r2SCAN+rVV10 predicts that rhombohedral HgRb2Cs2Sb2 (space group R-3m) has a mean atoms-in-molecules (AIM) charge on Cs of 0.69 e, a mean atoms-in-molecules (AIM) charge on Rb of 0.75 e, a mean atoms-in-molecules (AIM) charge on Hg of -0.53 e and a mean atoms-in-molecules (AIM) charge on Sb of -1.17 e. DFT (r2SCAN) gives FeBON (space group Pmc21) a mean atoms-in-molecules (AIM) charge on Fe of 1.13 e, a mean atoms-in-molecules (AIM) charge on B of 2.35 e, a mean atoms-in-molecules (AIM) charge on O of -1.54 e and a mean atoms-in-molecules (AIM) charge on N of -1.94 e. r2SCAN+U gives TlMgUBr6 (space group P-31c) a mean atoms-in-molecules (AIM) charge on Tl of 0.75 e, a mean atoms-in-molecules (AIM) charge on Mg of 1.72 e, a mean atoms-in-molecules (AIM) charge on U of 2.03 e and a mean atoms-in-molecules (AIM) charge on Br of -0.75 e. r2SCAN+rVV10 gives cubic Bi2AgS4 (space group Fd-3m) a mean atoms-in-molecules (AIM) charge on Ag of 0.53 e, a mean atoms-in-molecules (AIM) charge on Bi of 1.37 e and a mean atoms-in-molecules (AIM) charge on S of -0.82 e. r2SCAN+U+rVV10 gives triclinic OsFe2Cl8 (space group P1) a mean atoms-in-molecules (AIM) charge on Fe of 1.35 e, a mean atoms-in-molecules (AIM) charge on Os of 1.51 e and a mean atoms-in-molecules (AIM) charge on Cl of -0.52 e. DFT (r2SCAN) gives orthorhombic Li8P2S (space group Immm) a mean atoms-in-molecules (AIM) charge on Li of 0.86 e, a mean atoms-in-molecules (AIM) charge on P of -2.53 e and a mean atoms-in-molecules (AIM) charge on S of -1.84 e. r2SCAN+rVV10 gives orthorhombic ZnEuSrTe3 (space group Cmcm) a mean atoms-in-molecules (AIM) charge on Sr of 1.50 e, a mean atoms-in-molecules (AIM) charge on Eu of 1.39 e, a mean atoms-in-molecules (AIM) charge on Zn of 0.49 e and a mean atoms-in-molecules (AIM) charge on Te of -1.13 e. r2SCAN+rVV10 predicts that monoclinic Cs4H2BrCl (space group P2/m) has a mean atoms-in-molecules (AIM) charge on Cs of 0.80 e, a mean atoms-in-molecules (AIM) charge on H of -0.77 e, a mean atoms-in-molecules (AIM) charge on Br of -0.82 e and a mean atoms-in-molecules (AIM) charge on Cl of -0.85 e. DFT (r2SCAN) predicts that Cu7Cd4As (space group Pnnm) has a mean atoms-in-molecules (AIM) charge on Cu of -0.09 e, a mean atoms-in-molecules (AIM) charge on Cd of 0.30 e and a mean atoms-in-molecules (AIM) charge on As of -0.61 e. r2SCAN+U predicts that orthorhombic TiNiFrOF5 (space group Imma) has a mean atoms-in-molecules (AIM) charge on Fr of 0.96 e, a mean atoms-in-molecules (AIM) charge on Ni of 1.52 e, a mean atoms-in-molecules (AIM) charge on Ti of 2.50 e, a mean atoms-in-molecules (AIM) charge on O of -1.16 e and a mean atoms-in-molecules (AIM) charge on F of -0.76 e. r2SCAN+rVV10 predicts that triclinic C12H9BrN2 (space group P-1) has a mean atoms-in-molecules (AIM) charge on C of 0.17 e, a mean atoms-in-molecules (AIM) charge on H of 0.14 e, a mean atoms-in-molecules (AIM) charge on N of -1.30 e and a mean atoms-in-molecules (AIM) charge on Br of -0.73 e. r2SCAN+rVV10 gives monoclinic InLa6Sb2Te3 (space group C2/m) a mean atoms-in-molecules (AIM) charge on La of 1.53 e, a mean atoms-in-molecules (AIM) charge on In of -1.68 e, a mean atoms-in-molecules (AIM) charge on Sb of -1.68 e and a mean atoms-in-molecules (AIM) charge on Te of -1.37 e. r2SCAN+rVV10 gives monoclinic C8H14Br2N2O2 (space group P21/c) a mean atoms-in-molecules (AIM) charge on C of 0.47 e, a mean atoms-in-molecules (AIM) charge on H of 0.13 e, a mean atoms-in-molecules (AIM) charge on O of -1.27 e, a mean atoms-in-molecules (AIM) charge on N of -1.32 e and a mean atoms-in-molecules (AIM) charge on Br of -0.15 e. r2SCAN+rVV10 predicts that TlLa3S6 (space group Cmc21) has a mean atoms-in-molecules (AIM) charge on Tl of 0.92 e, a mean atoms-in-molecules (AIM) charge on La of 1.95 e and a mean atoms-in-molecules (AIM) charge on S of -1.13 e. r2SCAN+U predicts that triclinic AgBiFe2O8 (space group P1) has a mean atoms-in-molecules (AIM) charge on Ag of 1.15 e, a mean atoms-in-molecules (AIM) charge on Bi of 2.06 e, a mean atoms-in-molecules (AIM) charge on Fe of 1.92 e and a mean atoms-in-molecules (AIM) charge on O of -0.88 e. r2SCAN+rVV10 gives monoclinic PdYBaSe3 (space group P21/m) a mean atoms-in-molecules (AIM) charge on Ba of 1.44 e, a mean atoms-in-molecules (AIM) charge on Y of 1.95 e, a mean atoms-in-molecules (AIM) charge on Pd of -0.04 e and a mean atoms-in-molecules (AIM) charge on Se of -1.12 e. DFT (r2SCAN) gives orthorhombic Sn6Ag6Ca (space group Immm) a mean atoms-in-molecules (AIM) charge on Ca of 1.38 e, a mean atoms-in-molecules (AIM) charge on Ag of -0.20 e and a mean atoms-in-molecules (AIM) charge on Sn of -0.03 e. DFT (r2SCAN) gives hexagonal PdHf6Ge2 (space group P-62m) a mean atoms-in-molecules (AIM) charge on Hf of 1.00 e, a mean atoms-in-molecules (AIM) charge on Pd of -2.25 e and a mean atoms-in-molecules (AIM) charge on Ge of -1.86 e. DFT (r2SCAN) predicts that Nb6GaAl (space group Pm-3) has a mean atoms-in-molecules (AIM) charge on Nb of 0.17 e, a mean atoms-in-molecules (AIM) charge on Ga of -0.96 e and a mean atoms-in-molecules (AIM) charge on Al of -0.08 e. DFT (r2SCAN) gives Ag2AlTi2S6 (space group C2/m) a mean atoms-in-molecules (AIM) charge on Ag of 0.47 e, a mean atoms-in-molecules (AIM) charge on Al of 2.37 e, a mean atoms-in-molecules (AIM) charge on Ti of 1.81 e and a mean atoms-in-molecules (AIM) charge on S of -1.16 e. DFT (r2SCAN) gives Fe4Rh2Ir3 (space group C2/m) a mean atoms-in-molecules (AIM) charge on Fe of 0.70 e, a mean atoms-in-molecules (AIM) charge on Rh of -0.37 e and a mean atoms-in-molecules (AIM) charge on Ir of -0.68 e. DFT (r2SCAN) predicts that orthorhombic ZrInCuS3 (space group Cmcm) has a mean atoms-in-molecules (AIM) charge on Cu of 0.45 e, a mean atoms-in-molecules (AIM) charge on In of 0.78 e, a mean atoms-in-molecules (AIM) charge on Zr of 2.13 e and a mean atoms-in-molecules (AIM) charge on S of -1.12 e. DFT (r2SCAN) gives Sr3Pt8In (space group R3m) a mean atoms-in-molecules (AIM) charge on Sr of 1.38 e, a mean atoms-in-molecules (AIM) charge on Pt of -0.61 e and a mean atoms-in-molecules (AIM) charge on In of 0.69 e. DFT (r2SCAN) predicts that orthorhombic GaBiAg2S4 (space group Pmn21) has a mean atoms-in-molecules (AIM) charge on Ag of 0.43 e, a mean atoms-in-molecules (AIM) charge on Bi of 1.33 e, a mean atoms-in-molecules (AIM) charge on Ga of 1.32 e and a mean atoms-in-molecules (AIM) charge on S of -0.88 e. DFT (r2SCAN) predicts that pyrite-type NiS2 (space group Pa-3) has a mean atoms-in-molecules (AIM) charge on Ni of 0.81 e and a mean atoms-in-molecules (AIM) charge on S of -0.41 e. DFT (r2SCAN) predicts that orthorhombic In3Pt2PdY2Gd (space group Amm2) has a mean atoms-in-molecules (AIM) charge on Gd of 1.57 e, a mean atoms-in-molecules (AIM) charge on Y of 1.73 e, a mean atoms-in-molecules (AIM) charge on Pd of -1.17 e, a mean atoms-in-molecules (AIM) charge on Pt of -1.85 e and a mean atoms-in-molecules (AIM) charge on In of -0.06 e. DFT (r2SCAN) gives YMg4In2 (space group P42/mnm) a mean atoms-in-molecules (AIM) charge on Y of 1.56 e, a mean atoms-in-molecules (AIM) charge on Mg of 1.15 e and a mean atoms-in-molecules (AIM) charge on In of -3.08 e. r2SCAN+rVV10 gives monoclinic Cd2MgI6 (space group C2/m) a mean atoms-in-molecules (AIM) charge on Mg of 1.68 e, a mean atoms-in-molecules (AIM) charge on Cd of 0.90 e and a mean atoms-in-molecules (AIM) charge on I of -0.58 e. DFT (r2SCAN) predicts that Mg2FeRuGe2 (space group Ibam) has a mean atoms-in-molecules (AIM) charge on Mg of 1.59 e, a mean atoms-in-molecules (AIM) charge on Fe of 0.03 e, a mean atoms-in-molecules (AIM) charge on Ru of -0.89 e and a mean atoms-in-molecules (AIM) charge on Ge of -1.16 e. DFT (r2SCAN) predicts that CaPd2GaGe (space group P4/nmm) has a mean atoms-in-molecules (AIM) charge on Ca of 1.44 e, a mean atoms-in-molecules (AIM) charge on Pd of -0.82 e, a mean atoms-in-molecules (AIM) charge on Ga of 0.24 e and a mean atoms-in-molecules (AIM) charge on Ge of -0.04 e. DFT (r2SCAN) predicts that Rb(H2SeO3)(HSeO3) (space group P212121) has a mean atoms-in-molecules (AIM) charge on Rb of 0.91 e, a mean atoms-in-molecules (AIM) charge on H of 0.65 e, a mean atoms-in-molecules (AIM) charge on Se of 2.07 e and a mean atoms-in-molecules (AIM) charge on O of -1.16 e. DFT (r2SCAN) predicts that monoclinic Co4FeGe (space group C2/m) has a mean atoms-in-molecules (AIM) charge on Fe of 0.34 e, a mean atoms-in-molecules (AIM) charge on Co of -0.06 e and a mean atoms-in-molecules (AIM) charge on Ge of -0.09 e.